crystal; symmetry; case; method; result
monoclinic BiBaTe2F; C2/m; -; optB88-vdW; volume 33.4 Å³ per atom
NiAs-type ScTe; -; -1% biaxial strain in the (10-10) plane; PBEsol; "reflectance (589 nm) 28.98 %; real part of the complex refractive index at 589 nm 2.214; k (589 nm) 1.462; real part of the complex refractive index at 193 nm 1.739; k (193 nm) 2.278"